First-principles data

Sb3O7(OH) (P1) / DFT (LDA) / computed E_gap: 1.35 eV
KNOF₂ (Pnma) / hybrid DFT (HSE06) / computed E_gap: 5.11 eV